Calculated properties

gaseous TaClBr4⁻, doublet, anion of: tetrabromochlorotantalum / ωB97X-D3(BJ) / lowest Hirshfeld spin population on one Br atom 0.04 / highest Hirshfeld spin population on one Br atom 0.06
gaseous NClBr2⁻, doublet, anion of: dibromochloroamine / ωB97X-D3(BJ) / lowest Hirshfeld spin population on one Br atom 0.05 / highest Hirshfeld spin population on one Br atom 0.29
gaseous RuOBr3, name: tribromooxoruthenium / ωB97X-D3(BJ) / lowest Hirshfeld spin population on one Br atom 0.02 / highest Hirshfeld spin population on one Br atom 0.08
gaseous [(MgBr2)2]⁻, doublet, rearranged, anion of: magnesium dibromide dimer / ωB97X-D3(BJ) / lowest Hirshfeld spin population on one Br atom 0.00 / highest Hirshfeld spin population on one Br atom 0.04
gaseous CClBr3⁻, doublet, anion of: tribromochloromethane / ωB97X-D3(BJ) / lowest Hirshfeld spin population on one Br atom 0.07 / highest Hirshfeld spin population on one Br atom 0.34
gaseous HfClBr3⁺, doublet, cation of: tribromochlorohafnium / ωB97X-D3(BJ) / lowest Hirshfeld spin population on one Br atom 0.00 / highest Hirshfeld spin population on one Br atom 0.50
gaseous SnMeBr3⁻, doublet, anion of: tribromo(methyl)tin / ωB97X-D3(BJ) / lowest Hirshfeld spin population on one Br atom 0.17 / highest Hirshfeld spin population on one Br atom 0.18
gaseous CFBr3⁺, doublet, rearranged, cation of: tribromofluoromethane / ωB97X-D3(BJ) / lowest Hirshfeld spin population on one Br atom 0.00 / highest Hirshfeld spin population on one Br atom 0.49